DFT-HSE06 predicts that a (10-11) thin film of aluminum (Al) (thickness ≈ 11 Å, Cu substituted for the outermost Al) has a work function of 4.3 eV.
MS-B86bl gives MgZn3O4 in Pmmm a ΔEf of -1.5 eV atom⁻¹.